Computed values

At the HSEsol level, hexagonal RaGeO$_3$ in P6$_3$/mmc shows a ΔH$_f$ of -2.28 eV/atom.
According to r2SCAN, monoclinic Ac$_2$Be$_2$O$_5$ in C2/c has a ΔH$_f$ of -3.33 eV/atom.
At the r2SCAN+U level, monoclinic MoSiO$_4$ in Cc shows a ΔH$_f$ of -2.41 eV/atom.
At the HSE06 level, rhombohedral Zn$_2$GaO$_2$N in R3m shows a ΔH$_f$ of -1.21 eV/atom.